Q: What does DFT (r2SCAN) give for FeMoBaP2 (I-4m2, #119)?
A: The shear elastic modulus is 41.8 GPa, the E-modulus is 108 GPa, the negative ratio of transverse to axial strain is 0.29, the mass per unit volume is 5.81 g/cm3, the bulk modulus B is 84.0 GPa and the A_U is 0.60.

Q: What does DFT (r2SCAN) give for Ir9CrW2 (P4/mmm, #123)?
A: The Fermi-level DOS projected onto W 5d orbitals (per eV per W atom) is 0.35, the Fermi-level DOS projected onto Cr 3d orbitals (per eV per Cr atom) is 1.04 and the Fermi-level DOS projected onto Ir 5d orbitals (per eV per Ir atom) is 0.43.

Task: estimate the DFT (r2SCAN) result for Pt2AgO6 (P-31m, #162).
Answer: EFG tensor eigenvalue V_zz for Ag 2.73 ×10²¹ V/m², asymmetry parameter η of the Ag EFG tensor 0.00, EFG tensor eigenvalue V_zz for O -12.2 ×10²¹ V/m², asymmetry parameter η of the O EFG tensor 0.02, O quadrupolar coupling constant C_Q (absolute value) 7.55 MHz and highest nuclear quadrupole resonance frequency of oxygen 2.26 MHz

Task: estimate the DFT (r2SCAN) result for Zn4PbSiTeO10 (Pnma, #62).
Answer: avg. Bader charge (Pb) 1.47 e, avg. Bader charge (Zn) 1.36 e, avg. Bader charge (Si) 3.30 e, avg. Bader charge (Te) 3.45 e and avg. Bader charge (O) -1.37 e

Q: What does DFT (r2SCAN) give for D019 TiCo3 (P63/mmc)?
A: The J_s is 0.80 T and the spin polarization at E_F is -80 %.

Q: What does DFT (r2SCAN) give for NpO5P (Pnma, #62)?
A: The net spin moment is 0.00 μB per atom.

Task: estimate the r2SCAN+rVV10 result for C24H30N4O6P2 (P-1, #2).
Answer: B_0 18 GPa

Task: estimate the DFT (r2SCAN) result for BiY6As2S3 (C2/m, #12).
Answer: unscreened free-carrier plasma energy ħω_p 3.67 eV, lowest of the three principal unscreened plasma energies 3.06 eV, lowest plasmon excitation energy 16.63 eV, percentage of solar radiation absorbed by an opaque slab 57 %, VLT (10 nm film) 61 % and hyperbolic bandwidth 0.00 eV

Q: What does r2SCAN+rVV10 give for B1 ThSb?
A: The n(Th 6d) per atom summed over filled states is 2.8, the n(Th 5f) per atom summed over filled states is 0.5, the centre of gravity of the occupied Th 5f states with respect to the Fermi energy is -1.65 eV, the n(Sb 5s) per atom summed over filled states is 1.4, the centre of gravity of the occupied Sb 5s states with respect to the Fermi energy is -9.72 eV and the n(Sb 5p) per atom summed over filled states is 3.6.

Q: What does r2SCAN+rVV10 shifted to the HSE06 gap give for MgICl (P21/m, #11)?
A: The direct absorption edge (α = 1 μm⁻¹) is 5.05 eV, the calculated blueshift of the absorption onset from the bandgap is 0.38 eV, the direct absorption edge (α = 10 μm⁻¹) is 5.93 eV, the direct-transition absorption coefficient α(589 nm) is 0.00 per μm and the ideal solar conversion efficiency of a 0.5 micron thick PV cell without phonon-assisted absorption is 0.0 %.

Q: What does DFT (r2SCAN) give for Ga2Pd8P (C2/m, #12)?
A: The enthalpy of formation is -0.53 eV/atom.

Task: estimate the DFT (r2SCAN) result for Mg4Li3NaF12 (Im-3, #204).
Answer: avg. Bader vol. (Na) 8.5 Å³, avg. Bader vol. (Li) 3.3 Å³, avg. Bader vol. (Mg) 4.3 Å³ and avg. Bader vol. (F) 14.1 Å³

Task: estimate the DFT (r2SCAN) result for GaRhPt2 (P4/mmm, #123).
Answer: N(E_F) 0.66 per eV per atom

Q: What does DFT (r2SCAN) give for TiMnGa4 (P4/mmm) (remark: metallic, and in good metals electrons carry most of the heat)?
A: The bulk/shear modulus ratio is 1.56, the longitudinal sound velocity v_L is 5.24 km s⁻¹, the shear wave velocity is 3.08 km s⁻¹, the Debye-averaged speed of sound is 3.42 km s⁻¹, the T_Debye is 393 K and the lower limit of lattice thermal conductivity is 0.95 W m-1 K-1.

Task: estimate the r2SCAN+U result for WCrTlO6 (P312, #149).
Answer: density-of-states mass of conduction electrons 1.4 m0, effective density of states for electrons at T = 300 K 4e+19 per cm³, ΔE to next CB (same spin) 0.55 eV, effective mass of holes 5.3 m0, hole DOS effective mass 7.8 m0 and valence band effective density of states N_v at 300 K 5.5e+20 per cm³

Task: estimate the r2SCAN+rVV10 result for PaKRb2I8 (P-1, #2).
Answer: normalized first moment of the occupied Pa 5f projected density of states about the VBM -1.47 eV, n(I 5p) per atom summed over filled states 5.3 and normalized first moment of the occupied I 5p projected density of states about the VBM -1.49 eV

Q: What does r2SCAN+SOC give for C16H13IN2S (P-1, #2)?
A: The E_g (r2SCAN+SOC) is 2.51 eV.

Q: What does r2SCAN+rVV10 give for C5H10ClNO (P212121, #19)?
A: The avg. Bader charge (C) is 0.42 e, the avg. Bader charge (H) is 0.12 e, the avg. Bader charge (O) is -1.24 e, the avg. Bader charge (N) is -1.31 e and the avg. Bader charge (Cl) is -0.75 e.

Q: What does DFT (r2SCAN) give for RbSmC2O6 (C2/c, #15)?
A: The C11 is 103 GPa, the C12 is 94.1 GPa, the C13 is 28.0 GPa, the C22 is 121 GPa, the C23 is 17.6 GPa and the C33 is 77.9 GPa.

Task: estimate the DFT (r2SCAN) result for FeAsP (Pmn21, #31).
Answer: first-neighbor distance r(Fe–P) 2.23 Å and first-neighbor distance r(Fe–As) 2.36 Å

Task: estimate the DFT (r2SCAN) result for Ga2AgMgSc4 (R-3m, #166).
Answer: interband imaginary permittivity ε″ at 0.5 eV 30, interband imaginary permittivity ε″ at 0.75 eV 33, interband imaginary permittivity ε″ at 1 eV 24, interband imaginary permittivity ε″ at 1.25 eV 27, interband imaginary permittivity ε″ at 1.5 eV 28 and interband imaginary permittivity ε″ at 2 eV 19

Q: What does r2SCAN+rVV10 give for Ba4SeCl6 (Imm2, #44)?
A: The energy above hull (E_hull) is 53 meV per atom, the cohesive energy is 4.63 eV/atom and the mass per unit volume is 4.18 g/cm3.

Task: estimate the hybrid DFT (HSE06) result for PuNiCdO6 (C2/c, #15).
Answer: calculated minimum direct energy gap 2.49 eV

Q: What does r2SCAN+rVV10 give for C12H12MnN10O2 (P21/c, #14)?
A: The m_e* at 4° from a is 1.9 m0, the electron mass parallel to the b-axis is 3.3 m0 and the conduction-band effective mass at 4° from the normal to the (001) plane is 6.1 m0.